Calculated properties

Q: What does PBEsol on rescaled r2SCAN geometries give for the Al-Mn pair (Al on Cu's site and Mn on Cu's site) in Cu in Fm-3m (108-site supercell) (remark: the same calculation in r2SCAN missed its lab check on indium's pairs in Cu and Ag)?
A: The binding energy of the lowest-energy configuration found (positive = attractive) is 0.020 eV.

Q: What does ωB97X-D3(BJ) give for gaseous Ta(NtBu)(OH)⁺ (doublet, cation of: (tert-butylimido)(hydroxo)tantalum)?
A: The ZPVE is 3.838 eV.

Q: What does rev-vdW-DF2 give for the reaction Ir(MeCp)(chd)* → Ir(chd)* + (MeCp)* on Ir(111) precovered with 5.0 O per nm² (1.61 nm² cell, chd: 1,3-cyclohexadiene) (remark: this method missed its lab check on clean surfaces' barriers; the barrier may be too high, as the path starts above the reactants' lowest state; the clean surface's value is doubtful; DFT didn't follow the whole path; it binds differently on the clean surface)?
A: The transition-state destabilisation relative to the clean surface, both energies referenced to the gas (positive = less stable) is 0.27 eV.

Q: What does LAK on r2SCAN geometries give for a Zn atom (neighbours O at 1.99, 2.03, 2.05, 2.12 and 2.21 Å; nearest metal Ga at 2.97 Å; 4.72 Å from the defect) at an O vacancy (charge +1; the missing O was bonded to 2 Ga and 1 Zn; nearest metals Ga at 1.7 Å, Ga at 2.9 Å, Zn at 3.0 Å, Ga at 3.0 Å and Ga at 3.7 Å) in amorphous Ga-Zn oxide (Ga:Zn = 1:1) (remark: a learned potential made the glass; this form is never the stable one in HSE06)?
A: The Ns↑ − Ns↓ in the atom's PAW sphere is 0.003 electrons, the p-projected spin density integrated over the atomic PAW sphere is 0.001 electrons and the nd↑ − nd↓ in the atom's PAW sphere is 0.001 electrons.

Task: estimate the rev-vdW-DF2 result for ScBr adsorbed on Al/Sc-terminated Al3Sc(111) precovered with 13.8 Al per nm² (1.16 nm² cell).
Answer: Bader charge on the adsorbate (net) 0.73 e, ΔWF on adsorption 0.54 eV and highest harmonic wavenumber of the adsorbate 347 cm-1

Task: estimate the rev-vdW-DF2 result for Ru(chd)(CO)3 adsorbed on Ru(0001) precovered with 7.5 CO per nm² (1.59 nm² cell, chd: 1,3-cyclohexadiene) (remark: this method missed its lab check on clean surfaces).
Answer: adsorption energy E_ads (negative = bound) -3.39 eV and coverage-induced change in adsorption energy from the clean surface (positive if weaker) 0.34 eV

Q: What does HSE06-D3(BJ)//r2SCAN+rVV10 give for the reaction Al(NMe2)* + F* + Ga(NMe2)3(g) → Al(NMe2)2* + GaF(NMe2)2(g) at a top Al atom (originally bonded to 2 O and 2 F) on a-Al2O3 with an areal fluorine density of 7.2×10¹⁴ cm⁻² (cell area 1.11 nm²) (remark: not checked against measurements; a state may be metastable; one patch of a glass that a learned potential made; the surface is metastable, as it has a lower form)?
A: The reaction energy for uptake of the ligand is 0.46 eV.

Task: estimate the CCSD(T)//ωB97X-D3(BJ) result for gas-phase negative ion formation via e⁻ + ZrHCl2 → ZrHCl⁻ + Cl (remark: not checked against measurements).
Answer: Eth (thermochemical, 0 K) 4.17 eV

Task: estimate the CCSD(T)//ωB97X-D3(BJ) result for the gas-phase dissociative electron attachment e⁻ + SnMe2Br2 → SnMe2Br + Br⁻ (remark: not checked against measurements).
Answer: Eth (thermochemical, 0 K) 0.22 eV

Q: What does a collision-limit estimate on PBE0-D3(BJ) with Lindemann falloff give for the gas-phase reaction Al(C2H5)2(CH3O) → Al(C2H5)(CH3O) + C2H5 (remark: not checked against measurements)?
A: The upper bound on the rate constant as log10(k/s⁻¹), 300 °C, 100 Pa N2 is -7.4.

Task: estimate the r2SCAN+rVV10//rev-vdW-DF2 result for AlH2I adspecies on the Al termination of Al3Ta(110) (remark: the same calculation in rev-vdW-DF2 missed its lab check).
Answer: adsorption energy E_ads (negative = bound) -2.53 eV and formation energy E_f with respect to solid aluminum and gaseous HI and H2 -2.52 eV

Q: What does r2SCAN+rVV10//rev-vdW-DF2 give for splitting of chemisorbed CH3CHCH3 into adsorbed CH3CHCH2 and a hydrogen adatom on Al-terminated Al3Ti(110) (remark: the same calculation in rev-vdW-DF2 missed its lab check)?
A: The activation barrier relative to the adsorbed reactant is 1.31 eV.

Q: What does LAK + Landauer transport give for an asymmetric Σ9 (111)/(-1-15) grain boundary in FCC Rh with tilt axis [1-10] (remark: the same calculation in r2SCAN missed its lab check)?
A: The resistance-area product is 0.334 fΩ m², the electron reflection coefficient R (mean), (111) side incidence is 41.7 %, the electron reflection coefficient R (mean), (-1-15) side incidence is 45.4 % and the G/A (Landauer) is 1.305 ×10¹⁵ S/m².

Task: estimate the rev-vdW-DF2 result for W((CH3)3CN)2 adsorbed on W(110).
Answer: Bader charge on the adsorbate (net) -0.97 e, ΔWF on adsorption, 1.78 nm² per adsorbate -0.95 eV and highest harmonic wavenumber of the adsorbate 3013 cm-1

Q: What does HSE06 hybrid DFT give for a fluorine–fluorine defect pair (F_O–F_i) in IGZO (InGaZnO4) in P2/m (Ga and Zn ordered in rows, charge +2, spin 1, on the O site with 2 Ga and 2 Zn at a mean 1.99 Å, about C1 symmetry, nucleus: Ga with 5 O at 1.87 to 2.07 Å, 1.94 Å from the atom with the most spin) (remark: the defect's images may have set the spin's place; the isotropic part lacks core polarization)?
A: The smallest-magnitude principal value of the ⁶⁹Ga hyperfine tensor is -35.1 MHz, the middle principal value of A(⁶⁹Ga) by magnitude is -36.0 MHz and the ⁶⁹Ga A-tensor eigenvalue of largest magnitude is -36.6 MHz.

Q: What does r2SCAN-D4//PBE0-D3(BJ) give for the gas-phase reaction HfCl3(NEt2) → HfHCl3 + EtN=CHMe (remark: not checked against measurements)?
A: The heat of reaction at 298 K (ΔH, negative if exothermic) is 214.4 kJ/mol.